Simulation summary

ordered Na₂.₅Li₀.₅Bi (space group P4/mmm)
functional: r²SCAN+rVV10
net spin moment: 0.00 μB/atom